Computed values

[Boltzmann equation in r2SCAN] Mg2TeSe [R3m]: proportion of κL due to wave-like phonon tunnelling at room temperature (Boltzmann equation, r2SCAN) = 0.45 %, max/min LTC anisotropy at room temperature (DFT-r2SCAN + BTE) = 1.25, r2SCAN BTE phonon thermal conductivity κph in the direction of poorest heat conduction at room temperature = 11.32 W/m·K, mode-averaged phonon linewidth normalized by frequency at room temperature with the r2SCAN meta-GGA = 0.8 %, directionally averaged lattice thermal conductivity κL at room temperature from the r2SCAN phonon BTE = 13.19 W/m·K
[Boltzmann equation in r2SCAN+rVV10] AgGa2AsSe2 [I-4m2]: proportion of κL due to wave-like phonon tunnelling at room temperature (Boltzmann equation, r2SCAN) = 6.42 %, max/min LTC anisotropy at room temperature (DFT-r2SCAN + BTE) = 2.91, r2SCAN BTE phonon thermal conductivity κph in the direction of poorest heat conduction at room temperature = 0.77 W/m·K, average frequency-normalised phonon linewidth at room temperature (Boltzmann transport, r2SCAN) = 3.86 %, directionally averaged lattice thermal conductivity κL at room temperature from the r2SCAN phonon BTE = 1.75 W/m·K
[Boltzmann equation in r2SCAN+rVV10] PbSb2Te4 [R-3m]: proportion of κL due to wave-like phonon tunnelling at room temperature (Boltzmann equation, r2SCAN) = 18.46 %, max/min LTC anisotropy at room temperature (DFT-r2SCAN + BTE) = 2.33, r2SCAN BTE phonon thermal conductivity κph in the direction of poorest heat conduction at room temperature = 0.56 W/m·K, average frequency-normalised phonon linewidth at room temperature (Boltzmann transport, r2SCAN) = 3.90 %, directionally averaged lattice thermal conductivity κL at room temperature from the r2SCAN phonon BTE = 1.06 W/m·K
[Boltzmann equation in r2SCAN] nordenskiöldine (CaSn(BO3)2): proportion of κL due to wave-like phonon tunnelling at room temperature (Boltzmann equation, r2SCAN) = 2.27 %, max/min LTC anisotropy at room temperature (DFT-r2SCAN + BTE) = 1.69, r2SCAN BTE phonon thermal conductivity κph in the direction of poorest heat conduction at room temperature = 7.66 W/m·K, average frequency-normalised phonon linewidth at room temperature (Boltzmann transport, r2SCAN) = 1.25 %, avg. lattice thermal conductivity (LTC) at room temperature with the r2SCAN meta-GGA = 11.2 W/m·K
[Boltzmann equation in r2SCAN+rVV10] Mg2Sn2AsP3 [C2]: proportion of κL due to wave-like phonon tunnelling at room temperature (Boltzmann equation, r2SCAN) = 0.51 %, κ_lat anisotropy (most conductive over least conductive direction) at room temperature in r2SCAN with a dispersion correction = 1.26, lattice thermal conductivity along the least conductive direction at room temperature (dispersion-corrected r2SCAN) = 12.76 W/m·K, mean relative phonon linewidth at room temperature (dispersion-corrected r2SCAN) = 0.8 %, directionally averaged lattice thermal conductivity κL at room temperature from the r2SCAN phonon BTE = 14.25 W/m·K
[Boltzmann equation in r2SCAN+rVV10] Sn5Se7 [C2/m]: proportion of κL due to wave-like phonon tunnelling at room temperature (Boltzmann equation, r2SCAN) = 16.58 %, average frequency-normalised phonon linewidth at room temperature (Boltzmann transport, r2SCAN) = 3.68 %
[Boltzmann equation in r2SCAN] strontium tellurate [Pbcn]: proportion of κL due to wave-like phonon tunnelling at room temperature (Boltzmann equation, r2SCAN) = 7.09 %, max/min LTC anisotropy at room temperature (DFT-r2SCAN + BTE) = 2.19, lowest directional κL at room temperature (r2SCAN) = 1.80 W/m·K, average frequency-normalised phonon linewidth at room temperature (Boltzmann transport, r2SCAN) = 1.84 %, directionally averaged lattice thermal conductivity κL at room temperature from the r2SCAN phonon BTE = 3.00 W/m·K
[Boltzmann equation in r2SCAN] La2InO2 [I4/mmm]: proportion of κL due to wave-like phonon tunnelling at room temperature (Boltzmann equation, r2SCAN) = 2.39 %, average frequency-normalised phonon linewidth at room temperature (Boltzmann transport, r2SCAN) = 2.61 %
[Boltzmann equation in r2SCAN] calcium metagermanate perovskite [Pnma]: proportion of κL due to wave-like phonon tunnelling at room temperature (Boltzmann equation, r2SCAN) = 9.28 %, max/min LTC anisotropy at room temperature (DFT-r2SCAN + BTE) = 1.11, r2SCAN BTE phonon thermal conductivity κph in the direction of poorest heat conduction at room temperature = 8.39 W/m·K, average frequency-normalised phonon linewidth at room temperature (Boltzmann transport, r2SCAN) = 2.05 %, avg. lattice thermal conductivity (LTC) at room temperature with the r2SCAN meta-GGA = 8.84 W/m·K
[Boltzmann equation in r2SCAN] X1-lanthanum oxyorthosilicate: proportion of κL due to wave-like phonon tunnelling at room temperature (Boltzmann equation, r2SCAN) = 15.45 %, max/min LTC anisotropy at room temperature (DFT-r2SCAN + BTE) = 1.37, r2SCAN BTE phonon thermal conductivity κph in the direction of poorest heat conduction at room temperature = 2.65 W/m·K, average frequency-normalised phonon linewidth at room temperature (Boltzmann transport, r2SCAN) = 2.59 %, avg. lattice thermal conductivity (LTC) at room temperature with the r2SCAN meta-GGA = 3.1 W/m·K
[Boltzmann equation in r2SCAN] LaCuSe2 [P21/c]: proportion of κL due to wave-like phonon tunnelling at room temperature (Boltzmann equation, r2SCAN) = 17.42 %, max/min LTC anisotropy at room temperature (DFT-r2SCAN + BTE) = 1.21, r2SCAN BTE phonon thermal conductivity κph in the direction of poorest heat conduction at room temperature = 1.16 W/m·K, average frequency-normalised phonon linewidth at room temperature (Boltzmann transport, r2SCAN) = 5.73 %, directionally averaged lattice thermal conductivity κL at room temperature from the r2SCAN phonon BTE = 1.26 W/m·K, mean phonon thermal conductivity κph at room temperature and 20 nm grain size calculated with the r2SCAN functional = 0.705 W/m·K
[Boltzmann equation in r2SCAN] MgCdSn2P4 [I-4]: proportion of κL due to wave-like phonon tunnelling at room temperature (Boltzmann equation, r2SCAN) = 0.32 %, max/min LTC anisotropy at room temperature (DFT-r2SCAN + BTE) = 1.02, r2SCAN BTE phonon thermal conductivity κph in the direction of poorest heat conduction at room temperature = 15.29 W/m·K, average frequency-normalised phonon linewidth at room temperature (Boltzmann transport, r2SCAN) = 0.59 %, avg. lattice thermal conductivity (LTC) at room temperature with the r2SCAN meta-GGA = 15.41 W/m·K
[Boltzmann equation in r2SCAN+rVV10] SiTeS [P21/c]: proportion of κL due to wave-like phonon tunnelling at room temperature (Boltzmann equation, r2SCAN) = 2.99 %, r2SCAN BTE phonon thermal conductivity κph in the direction of poorest heat conduction at room temperature = 0.78 W/m·K, average frequency-normalised phonon linewidth at room temperature (Boltzmann transport, r2SCAN) = 1.29 %
[Boltzmann equation in r2SCAN+rVV10] AgMgInTe3 [Cm]: proportion of κL due to wave-like phonon tunnelling at room temperature (Boltzmann equation, r2SCAN) = 3.24 %, max/min LTC anisotropy at room temperature (DFT-r2SCAN + BTE) = 1.25, r2SCAN BTE phonon thermal conductivity κph in the direction of poorest heat conduction at room temperature = 1.59 W/m·K, average frequency-normalised phonon linewidth at room temperature (Boltzmann transport, r2SCAN) = 3.08 %, average lattice thermal conductivity at room temperature (r2SCAN+rVV10) = 1.75 W/m·K
[Boltzmann equation in r2SCAN] M'-YTaO4 [P2/c]: proportion of κL due to wave-like phonon tunnelling at room temperature (Boltzmann equation, r2SCAN) = 5.05 %, max/min LTC anisotropy at room temperature (DFT-r2SCAN + BTE) = 1.67, r2SCAN BTE phonon thermal conductivity κph in the direction of poorest heat conduction at room temperature = 4.73 W/m·K, average frequency-normalised phonon linewidth at room temperature (Boltzmann transport, r2SCAN) = 1.86 %, directionally averaged lattice thermal conductivity κL at room temperature from the r2SCAN phonon BTE = 6.54 W/m·K
[Boltzmann equation in r2SCAN] rhodium diarsenide [P21/c]: proportion of κL due to wave-like phonon tunnelling at room temperature (Boltzmann equation, r2SCAN) = 0.00 %, κph anisotropy (most conductive over least conductive direction) at room temperature in r2SCAN = 1.21, lowest directional κL at room temperature (r2SCAN) = 25.18 W/m·K, mode-averaged phonon linewidth normalized by frequency at room temperature with the r2SCAN meta-GGA = 0.2 %, directionally averaged lattice thermal conductivity κL at room temperature from the r2SCAN phonon BTE = 28.55 W/m·K
[Boltzmann equation in r2SCAN+rVV10] SbAsTe3 [C2/m]: proportion of κL due to wave-like phonon tunnelling at room temperature (Boltzmann equation, r2SCAN) = 12.00 %, max/min LTC anisotropy at room temperature (DFT-r2SCAN + BTE) = 2.89, r2SCAN BTE phonon thermal conductivity κph in the direction of poorest heat conduction at room temperature = 0.62 W/m·K, average frequency-normalised phonon linewidth at room temperature (Boltzmann transport, r2SCAN) = 3.60 %, directionally averaged lattice thermal conductivity κL at room temperature from the r2SCAN phonon BTE = 1.17 W/m·K
[Boltzmann equation in r2SCAN] ilmenite-type zinc metatitanate: proportion of κL due to wave-like phonon tunnelling at room temperature (Boltzmann equation, r2SCAN) = 9.06 %, max/min LTC anisotropy at room temperature (DFT-r2SCAN + BTE) = 1.22, lowest directional κL at room temperature (r2SCAN) = 5.35 W/m·K, average frequency-normalised phonon linewidth at room temperature (Boltzmann transport, r2SCAN) = 3.19 %, directionally averaged lattice thermal conductivity κL at room temperature from the r2SCAN phonon BTE = 6.15 W/m·K
[Boltzmann equation in r2SCAN] Mg2HgZn2Se5 [I-4m2]: proportion of κL due to wave-like phonon tunnelling at room temperature (Boltzmann equation, r2SCAN) = 6.00 %, κph anisotropy (most conductive over least conductive direction) at room temperature in r2SCAN = 3.66, lowest directional κL at room temperature (r2SCAN) = 0.79 W/m·K, mode-averaged phonon linewidth normalized by frequency at room temperature with the r2SCAN meta-GGA = 3.7 %, directionally averaged lattice thermal conductivity κL at room temperature from the r2SCAN phonon BTE = 2.20 W/m·K
[Boltzmann equation in r2SCAN] LiNbO3-type MgTiO3 [R3c]: proportion of κL due to wave-like phonon tunnelling at room temperature (Boltzmann equation, r2SCAN) = 4.15 %, max/min LTC anisotropy at room temperature (DFT-r2SCAN + BTE) = 1.03, r2SCAN BTE phonon thermal conductivity κph in the direction of poorest heat conduction at room temperature = 12.27 W/m·K, average frequency-normalised phonon linewidth at room temperature (Boltzmann transport, r2SCAN) = 1.30 %, avg. lattice thermal conductivity (LTC) at room temperature with the r2SCAN meta-GGA = 12.5 W/m·K [experiment: MgTiO3 (R-3): thermal conductivity = 6.7 W/(m K) (ceramic, 298 K, 1.7% porosity)]
[Boltzmann equation in r2SCAN+rVV10] In4SbP3 [P-43m]: proportion of κL due to wave-like phonon tunnelling at room temperature (Boltzmann equation, r2SCAN) = 0.58 %, max/min LTC anisotropy at room temperature (DFT-r2SCAN + BTE) = 1.00, r2SCAN BTE phonon thermal conductivity κph in the direction of poorest heat conduction at room temperature = 18.62 W/m·K, average frequency-normalised phonon linewidth at room temperature (Boltzmann transport, r2SCAN) = 0.52 %, average lattice thermal conductivity at room temperature (r2SCAN+rVV10) = 18.62 W/m·K
[Boltzmann equation in r2SCAN] AgZn3InS5 [P1]: proportion of κL due to wave-like phonon tunnelling at room temperature (Boltzmann equation, r2SCAN) = 3.99 %, max/min LTC anisotropy at room temperature (DFT-r2SCAN + BTE) = 1.20, r2SCAN BTE phonon thermal conductivity κph in the direction of poorest heat conduction at room temperature = 3.54 W/m·K, average frequency-normalised phonon linewidth at room temperature (Boltzmann transport, r2SCAN) = 1.80 %, directionally averaged lattice thermal conductivity κL at room temperature from the r2SCAN phonon BTE = 3.82 W/m·K
[Boltzmann equation in r2SCAN+rVV10] Ag2MgSiTe4 [I-4]: proportion of κL due to wave-like phonon tunnelling at room temperature (Boltzmann equation, r2SCAN) = 10.25 %, max/min LTC anisotropy at room temperature (DFT-r2SCAN + BTE) = 1.11, r2SCAN BTE phonon thermal conductivity κph in the direction of poorest heat conduction at room temperature = 0.83 W/m·K, average frequency-normalised phonon linewidth at room temperature (Boltzmann transport, r2SCAN) = 4.05 %, directionally averaged lattice thermal conductivity κL at room temperature from the r2SCAN phonon BTE = 0.89 W/m·K
[Boltzmann equation in r2SCAN] calcium tantalum oxynitride [Pmc21]: proportion of κL due to wave-like phonon tunnelling at room temperature (Boltzmann equation, r2SCAN) = 16.39 %, max/min LTC anisotropy at room temperature (DFT-r2SCAN + BTE) = 1.27, r2SCAN BTE phonon thermal conductivity κph in the direction of poorest heat conduction at room temperature = 3.34 W/m·K, average frequency-normalised phonon linewidth at room temperature (Boltzmann transport, r2SCAN) = 2.55 %, avg. lattice thermal conductivity (LTC) at room temperature with the r2SCAN meta-GGA = 3.9 W/m·K
[Boltzmann equation in r2SCAN] Mg3CdO4 [Cm]: proportion of κL due to wave-like phonon tunnelling at room temperature (Boltzmann equation, r2SCAN) = 1.00 %, max/min LTC anisotropy at room temperature (DFT-r2SCAN + BTE) = 1.58, r2SCAN BTE phonon thermal conductivity κph in the direction of poorest heat conduction at room temperature = 18.00 W/m·K, mode-averaged phonon linewidth normalized by frequency at room temperature with the r2SCAN meta-GGA = 0.7 %, directionally averaged lattice thermal conductivity κL at room temperature from the r2SCAN phonon BTE = 21.80 W/m·K
[Boltzmann equation in r2SCAN+rVV10] LiVCl4 [C2/m]: proportion of κL due to wave-like phonon tunnelling at room temperature (Boltzmann equation, r2SCAN) = 6.89 %, average frequency-normalised phonon linewidth at room temperature (Boltzmann transport, r2SCAN) = 5.29 %
[Boltzmann equation in r2SCAN+rVV10] BiGeTe3 [P-31m]: proportion of κL due to wave-like phonon tunnelling at room temperature (Boltzmann equation, r2SCAN) = 4.21 %, max/min LTC anisotropy at room temperature (DFT-r2SCAN + BTE) = 2.92, r2SCAN BTE phonon thermal conductivity κph in the direction of poorest heat conduction at room temperature = 0.87 W/m·K, average frequency-normalised phonon linewidth at room temperature (Boltzmann transport, r2SCAN) = 1.57 %, directionally averaged lattice thermal conductivity κL at room temperature from the r2SCAN phonon BTE = 1.98 W/m·K
[Boltzmann equation in r2SCAN+rVV10] hexagonal Al4SiC4: proportion of κL due to wave-like phonon tunnelling at room temperature (Boltzmann equation, r2SCAN) = 1.09 %, max/min LTC anisotropy at room temperature (DFT-r2SCAN + BTE) = 1.62, r2SCAN BTE phonon thermal conductivity κph in the direction of poorest heat conduction at room temperature = 20.79 W/m·K, average frequency-normalised phonon linewidth at room temperature (Boltzmann transport, r2SCAN) = 0.87 %, directionally averaged lattice thermal conductivity κL at room temperature from the r2SCAN phonon BTE = 29.33 W/m·K
[Boltzmann equation in r2SCAN] calcium ferrate(VI) [P2/c]: proportion of κL due to wave-like phonon tunnelling at room temperature (Boltzmann equation, r2SCAN) = 9.00 %, average frequency-normalised phonon linewidth at room temperature (Boltzmann transport, r2SCAN) = 2.59 %
[Boltzmann equation in r2SCAN] DyScS3 [Pnma]: proportion of κL due to wave-like phonon tunnelling at room temperature (Boltzmann equation, r2SCAN) = 13.71 %, max/min LTC anisotropy at room temperature (DFT-r2SCAN + BTE) = 1.15, r2SCAN BTE phonon thermal conductivity κph in the direction of poorest heat conduction at room temperature = 1.97 W/m·K, mode-averaged phonon linewidth normalized by frequency at room temperature with the r2SCAN meta-GGA = 2.5 %, directionally averaged lattice thermal conductivity κL at room temperature from the r2SCAN phonon BTE = 2.14 W/m·K
[Boltzmann equation in r2SCAN] pseudowollastonite-type strontium germanate [C2/c]: proportion of κL due to wave-like phonon tunnelling at room temperature (Boltzmann equation, r2SCAN) = 17.56 %, max/min LTC anisotropy at room temperature (DFT-r2SCAN + BTE) = 1.47, r2SCAN BTE phonon thermal conductivity κph in the direction of poorest heat conduction at room temperature = 1.90 W/m·K, average frequency-normalised phonon linewidth at room temperature (Boltzmann transport, r2SCAN) = 3.89 %, avg. lattice thermal conductivity (LTC) at room temperature with the r2SCAN meta-GGA = 2.21 W/m·K
[Boltzmann equation in r2SCAN] chalcopyrite CuBSe2 [I-42d]: proportion of κL due to wave-like phonon tunnelling at room temperature (Boltzmann equation, r2SCAN) = 3.00 %, max/min LTC anisotropy at room temperature (DFT-r2SCAN + BTE) = 1.15, r2SCAN BTE phonon thermal conductivity κph in the direction of poorest heat conduction at room temperature = 6.92 W/m·K, average frequency-normalised phonon linewidth at room temperature (Boltzmann transport, r2SCAN) = 1.40 %, avg. lattice thermal conductivity (LTC) at room temperature with the r2SCAN meta-GGA = 7.27 W/m·K